Simulation summary

formula  space group  method  theoretical band gap [eV]
SnNbAsO6  P312  DFT-HSE06  2.36